First-principles data

DFT-HSE06 run on an O vacancy holding one H in amorphous Ga-Zn oxide (Ga:Zn = 5:1), mean over sites (remark: a learned potential made the glass; not checked against measurements) finished: vacancy-filling energy per H relative to H2 gas, with charge 0 empty and +1 filled and the Fermi energy at the conduction-band minimum (negative if favorable) = 0.46 eV, vacancy-filling energy per H relative to H2 gas, with charge +2 empty and +1 filled and the Fermi energy at the conduction-band minimum (negative if favorable) = -1.05 eV
DFT-r2SCAN run on an O vacancy holding two H in amorphous In-Ga-Zn oxide (In:Ga:Zn = 3:2:1), mean over sites (remark: a learned potential made the glass; not checked against measurements) finished: vacancy-filling energy per H relative to H2 gas, with charge 0 empty and 0 filled and the Fermi energy at the conduction-band minimum (negative if favorable) = 0.11 eV, vacancy-filling energy per H relative to H2 gas, with charge +2 empty and 0 filled and the Fermi energy at the conduction-band minimum (negative if favorable) = 0.34 eV